Computed values

Crystal  System  Method  Remark  Result
W(110) (clean surface)  surface W atom (bonded to 10 W, and to N of the adsorbate; 0.1 Å above the adsorbate-free surface's top heavy atom; one of 3 alike) beside intact adsorbed N2O, coverage 0.88 per nm²  r²SCAN ΔSCF on r²SCAN+rVV10 geometries  its lab check passed, but had no case like this; at best metastable, as a reacted form is lower  W 4f7/2 binding energy (referenced to the Fermi level, calibrated to one measured line) 31.29 eV; ΔBE(W 4f7/2) vs. the substrate peak -0.10 eV; initial-state component of the W 4f7/2 binding energy shift with respect to the substrate line 0.07 eV; final-state (screening) contribution to the W 4f7/2 binding energy shift from the substrate line -0.17 eV
OH-terminated α-cristobalite SiO2(101) bearing 4.9 single Si–OH groups per square nanometer  W atom (in a molecule with no bond to the surface; bonded to 4 N) of intact adsorbed W(NtBu)2(NMe2)2, coverage 0.61 per nm²  HSE06 ΔSCF on r²SCAN+rVV10 geometries  its lab check passed, but had no case like this; its calibration, in a metal, may not carry over; less sure for a transition metal in a compound  W 4f7/2 core-level binding energy (CLBE, from the surface's pre-adsorption vacuum level, aligned to one measured peak) 38.93 eV